First-principles data

r2SCAN meta-GGA run on BaO6 [C2/c, #15] finished: largest spin moment within a sphere = 0.46 μB, mean spin splitting in the top 1 eV of filled states = 0.028 eV, mean spin splitting in the bottom 1 eV of empty states = 0.060 eV, best other order less best altermagnet = 1.1 meV per magnetic atom
r2SCAN meta-GGA run on Ni3BaS3 [P63/m, #176] finished: largest spin moment within a sphere = 0.68 μB
r2SCAN meta-GGA run on RhY5 [C2/m, #12] finished: largest spin moment within a sphere = 0.36 μB
r2SCAN+rVV10 run on VNi2TeSe2 [P21/m, #11] finished: largest spin moment within a sphere = 1.05 μB